First-principles data

According to transition-state theory on RPBE//r²SCAN+rVV10, the reaction H* + H* → H2(g) (recombinative desorption) at an adatom and the nearest rest atom (Ge-H and Ge-H) on Si(111)-2×2 with adatoms, otherwise clean (1.54 nm² simulation cell) (remark: r2SCAN+rVV10 missed its lab check on barriers; its electronic state is in doubt) has a log10 of the rate constant of crossing the barrier in s⁻¹ (400 °C) of 0.5, a log10 of the rate constant of crossing the barrier in s⁻¹ (600 °C) of 3.5, a log10 of the rate constant of crossing the barrier in s⁻¹ (800 °C) of 5.4 and a log10 of the rate constant of crossing the barrier in s⁻¹ (1000 °C) of 6.7.
At the transition-state theory on ωB97M-V//r²SCAN+rVV10 level, the reaction Si-H* + Si2Cl6 → Si-Si(SiCl3)Cl2* + HCl (ligand exchange on a hydrogen-ended surface; SiCl3 = trichlorosilyl) on dimerized Si(100)-(2×1), θ(H) = 1 ML, one H on every dimer atom (1.18 nm² simulation cell) (remark: not checked against measurements) shows a log10 of the rate constant of crossing the barrier in s⁻¹ (from the adsorbed state, 300 °C) of -4.9 and a log10 of the rate constant of crossing the barrier in s⁻¹ (from the adsorbed state, 400 °C) of -2.2.
According to transition-state theory on r²SCAN+rVV10, the etch step (*O)3SiCl + HF(g) + H2O(g) → (*O)3SiF + HCl(g) + H2O(g) (HF replacing Cl, with H2O as the proton's relay) on single-silanol-terminated (101) surface of α-cristobalite SiO2 with a hydroxyl density of 4.9 nm⁻² (lateral cell size: 1.63 nm²) (remark: this method missed its lab check on barriers) has a log10 of the rate constant of crossing the barrier in s⁻¹ (from the adsorbed state, 25 °C) of -4.9, a log10 of the rate constant of crossing the barrier in s⁻¹ (from the adsorbed state, 250 °C) of 2.0 and a log10 of the rate constant of crossing the barrier in s⁻¹ (from the adsorbed state, 600 °C) of 5.6.
According to transition-state theory on r²SCAN+rVV10, the reaction SiH2* → SiH* + H* (decomposition of an adsorbed fragment; the group's H moves to a surface Ge atom that is two bonds from its site) bridging the two atoms of one dimer (Ge and Ge) on otherwise clean Ge (001)-2×1 surface with +1.5% in-plane lattice strain (2.64 nm² simulation cell) (remark: this method missed its lab check on barriers) has a log10 of the rate constant of crossing the barrier in s⁻¹ (300 °C) of 1.6, a log10 of the rate constant of crossing the barrier in s⁻¹ (400 °C) of 3.3 and a log10 of the rate constant of crossing the barrier in s⁻¹ (500 °C) of 4.6.
At the transition-state theory on HSE06-D3(BJ)//r²SCAN+rVV10 level, the reaction O-H* + HfCl4 → O-HfCl3* + HCl (first ligand exchange) on hydroxylated rutile SnO2(110) with terminal OH at 4.7 nm⁻² and bridging OH at 4.7 nm⁻² (1.29 nm² simulation cell) (remark: r2SCAN+rVV10 missed its lab check on barriers; a higher saddle may lie on the way; a more strongly bound state lies off this path; sensitive to the slab's thickness; the products lie above the transition state) shows a log10 of the rate constant of crossing the barrier in s⁻¹ (from the adsorbed state, 100 °C) of 3.5, a log10 of the rate constant of crossing the barrier in s⁻¹ (from the adsorbed state, 200 °C) of 5.3, a log10 of the rate constant of crossing the barrier in s⁻¹ (from the adsorbed state, 300 °C) of 6.4 and a log10 of the rate constant of crossing the barrier in s⁻¹ (from the adsorbed state, 400 °C) of 7.3.
At the transition-state theory on r²SCAN+rVV10 level, the reaction OMe* → O* + CH3* (ligand's decomposition on a metal; following MeOH → OMe* + H) on clean Rh(111) (0.99 nm² simulation cell) (remark: r2SCAN+rVV10's magnetism here may be an artefact) shows a log10 of the rate constant of crossing the barrier in s⁻¹ (100 °C) of -5.9, a log10 of the rate constant of crossing the barrier in s⁻¹ (200 °C) of -1.9, a log10 of the rate constant of crossing the barrier in s⁻¹ (300 °C) of 0.7 and a log10 of the rate constant of crossing the barrier in s⁻¹ (400 °C) of 2.6.
According to transition-state theory on r²SCAN+rVV10, the reaction CH3* → CH2* + H* (decomposition of an adsorbed fragment; the group's H moves to a surface C atom that is two bonds from its site) at two neighbouring top atoms (C-CH3 and bare C) on 4H-polytype SiC(000-1) otherwise covered by H (0.98 nm² simulation cell) (remark: this method missed its lab check on barriers) has a log10 of the rate constant of crossing the barrier in s⁻¹ (1100 °C) of 8.5, a log10 of the rate constant of crossing the barrier in s⁻¹ (1350 °C) of 9.3 and a log10 of the rate constant of crossing the barrier in s⁻¹ (1600 °C) of 9.8.
At the transition-state theory on r²SCAN+rVV10 level, the reaction N-SiH(NMe2)2* + NH3 → N-SiH(NH2)(NMe2)* + HNMe2 (co-reactant's ligand exchange; following N-H* + SiH(NMe2)3 → N-SiH(NMe2)2* + HNMe2; the grafted Si is bonded to one NH of the surface) on β-Si3N4(0001) bearing 6.0 NH2 groups and 6.0 NH groups per nm² (1.50 nm² simulation cell) (remark: this method missed its lab check on barriers) shows a log10 of the rate constant of crossing the barrier in s⁻¹ (from the adsorbed state, 300 °C) of -2.3 and a log10 of the rate constant of crossing the barrier in s⁻¹ (from the adsorbed state, 400 °C) of -0.3.
According to transition-state theory on HSE06-D3(BJ)//r²SCAN+rVV10, the reaction Al (adatom) + Ga (top layer) → Al (top layer) + Ga (adatom) (an adatom's exchange into the top layer) on clean (110) surface of GaSb (1.58 nm² simulation cell) (remark: not checked against measurements; its electronic state is in doubt) has a log10 of the rate constant of crossing the barrier in s⁻¹ (400 °C) of 7.3, a log10 of the rate constant of crossing the barrier in s⁻¹ (550 °C) of 8.3 and a log10 of the rate constant of crossing the barrier in s⁻¹ (700 °C) of 9.0.
According to transition-state theory on rev-vdW-DF2//r²SCAN+rVV10, the reaction aniline → NHPh* + H* (dissociative adsorption) on clean Mo(110) (1.12 nm² simulation cell) (remark: r2SCAN+rVV10 missed its lab check on barriers) has a log10 of the rate constant of crossing the barrier in s⁻¹ (from the adsorbed state, 100 °C) of 3.4, a log10 of the rate constant of crossing the barrier in s⁻¹ (from the adsorbed state, 200 °C) of 5.5, a log10 of the rate constant of crossing the barrier in s⁻¹ (from the adsorbed state, 300 °C) of 6.9 and a log10 of the rate constant of crossing the barrier in s⁻¹ (from the adsorbed state, 400 °C) of 7.8.
At the transition-state theory on HSE06-D3(BJ)//r²SCAN+rVV10 level, the reaction N-H* + AlCl3 → N-AlCl2* + HCl (first ligand exchange) on AlN(10-10), with one NH2 on each top Al and one H on each top N (0.93 nm² cell) (remark: r2SCAN+rVV10 missed its lab check on barriers; the products lie above the transition state) shows a log10 of the rate constant of crossing the barrier in s⁻¹ (from the adsorbed state, 100 °C) of 4.3, a log10 of the rate constant of crossing the barrier in s⁻¹ (from the adsorbed state, 200 °C) of 6.1, a log10 of the rate constant of crossing the barrier in s⁻¹ (from the adsorbed state, 300 °C) of 7.3 and a log10 of the rate constant of crossing the barrier in s⁻¹ (from the adsorbed state, 400 °C) of 8.2.
At the transition-state theory on rev-vdW-DF2//r²SCAN+rVV10 level, the reaction O-H* + TaCl5 → O-TaCl4* + HCl (first ligand exchange) on hydroxylated α-Al2O3(0001), with 15.3 bridging OH per nm² (1.37 nm² cell) (remark: r2SCAN+rVV10 missed its lab check on barriers; a lower path may exist) shows a log10 of the rate constant of crossing the barrier in s⁻¹ (from an intermediate, 100 °C) of 3.5, a log10 of the rate constant of crossing the barrier in s⁻¹ (from an intermediate, 200 °C) of 5.6, a log10 of the rate constant of crossing the barrier in s⁻¹ (from an intermediate, 300 °C) of 6.9 and a log10 of the rate constant of crossing the barrier in s⁻¹ (from an intermediate, 400 °C) of 7.9.
According to transition-state theory on r²SCAN+rVV10, the ligand transfer F* + HCl → Cl* + HF, which hands Cl to a top Hf atom (originally bonded to 5 F and 1 O) on a-HfO2 with an areal fluorine density of 6.7×10¹⁴ cm⁻² (in-plane supercell area: 1.19 nm2) (remark: this method missed its lab check on barriers; a lower path may exist; a more strongly bound state lies off this path; one patch of a glass that a learned potential made; the barrier may be largely the molecule's release from another site; the products lie above the transition state; the surface is metastable, as it has a lower form) has a log10 of the rate constant of crossing the barrier in s⁻¹ (from the adsorbed state, 150 °C) of 5.4, a log10 of the rate constant of crossing the barrier in s⁻¹ (from the adsorbed state, 250 °C) of 6.9 and a log10 of the rate constant of crossing the barrier in s⁻¹ (from the adsorbed state, 350 °C) of 7.9.
According to transition-state theory on RPBE//r²SCAN+rVV10, the reaction Bi (adatom) + As (top layer) → Bi (top layer) + As (adatom) (an adatom's exchange into the top layer) on clean GaAs(110) (1.35 nm² cell) (remark: not checked against measurements; a lower path may exist) has a log10 of the rate constant of crossing the barrier in s⁻¹ (400 °C) of 1.9, a log10 of the rate constant of crossing the barrier in s⁻¹ (550 °C) of 3.8 and a log10 of the rate constant of crossing the barrier in s⁻¹ (700 °C) of 5.2.